First-principles data

At the PBE0 level, Ga2S2Te (I41md) shows a calculated widest gap near the Fermi level of 3.758 eV and a calculated gap between filled and empty levels of 3.758 eV.
According to GGA-PBEsol, a substitutional tin impurity at the molybdenum site (Sn_{Mo}) in Mo1 N2 Ti1 (P-6m2, No. 187) (12.5% Sn) has a density of states within about 0.4 eV of the Fermi level of 0.483 states/eV per atom.